Simulation summary

crystal; space group; system; method; theoretical band gap [eV]
LaAu2ZnAl; I-4m2; -; PBEsol+D3; 0.0
Pd5Ag3; Cmmm; +1.6% uniaxial strain along [010]; HSE06; 0.0